First-principles data

- orthorhombic SiH₃Cl in Cmc2₁, P = 4 GPa: MACE-MPA-0+D3(BJ) (machine-learned potential) atomic volume 13.0 Å³ per atom
- hexagonal BiTeF in P6₃mc, under biaxial strain of -2% in the (0001) plane: AM05 atomic volume 27.4 Å³ per atom
- orthorhombic NiSr₂P in Amm2: GGA-PBEsol atomic volume 24.5 Å³ per atom
- Ca3Ga2As4 in C2/c: GGA-PBEsol atomic volume 23.7 Å³ per atom
- hexagonal AuB₃ in P6̄m2: PET-OMat-S (machine-learned potential) atomic volume 9.6 Å³ per atom
- trigonal Ga₄P₃As in P3m1, under biaxial strain of -0.5% in the (112̄0) plane: PBEsol+D3(BJ) atomic volume 20.5 Å³ per atom
- InGaBAlP4 in Pm, -3.6% uniaxial strain along [001]: HSE atomic volume 18.9 Å³ per atom
- monoclinic AgRbO₂ in C2/c: SevenNet-l3i5+D3(BJ) (machine-learned potential) atomic volume 22.1 Å³ per atom
- rhombohedral LaNaSSe in R3m: r²SCAN atomic volume 27.0 Å³ per atom
- hexagonal PbSnPt₂ in P6̄m2: r2SCAN+SOC atomic volume 21.1 Å³ per atom
- Ni2SnSb in P-6m2, +2.4% biaxial strain in the (0001) plane: AM05 atomic volume 17.1 Å³ per atom
- tetragonal Al₃Pt₄Ti in P4/mmm: GGA-PBEsol atomic volume 14.7 Å³ per atom